Computed values

At the HLE17 level, In3Ga2P3As2 (R3m) (remark: doubtful: the gap is so narrow that the bands may be inverted) shows a hole mass (harmonic mean over directions) of 0.121 m_e.